Computed values

Li3Te2 [P-3m1] was studied in PBEsol, where its c-axis resistivity–mean free path product equals 10.10 10⁻¹⁶ Ω m².

Within PBEsol, BaZn₂GeAs [I4mm] is found to have a c-axis resistivity–mean free path product of 13.67 10⁻¹⁶ Ω m².

Within r2SCAN, LaPt2Zn3 [P6/mmm] is found to have a c-axis resistivity–mean free path product of 6.304 10⁻¹⁶ Ω m².

Within r2SCAN, La₂PtSe [R-3m] is found to have a c-axis resistivity–mean free path product of 83.34 10⁻¹⁶ Ω m².

Mg₂Si [P4/nmm] was studied in r2SCAN, where its c-axis resistivity–mean free path product equals 37.51 10⁻¹⁶ Ω m².

Ba₂MgAu [P3m1] was studied in SG4, where its c-axis resistivity–mean free path product equals 19.98 10⁻¹⁶ Ω m².

Mg2NbZn3 [P4/mmm] was studied in r2SCAN, where its c-axis resistivity–mean free path product equals 17.64 10⁻¹⁶ Ω m².

Cd₂B [P-3m1] was studied in r2SCAN, where its c-axis resistivity–mean free path product equals 11.89 10⁻¹⁶ Ω m².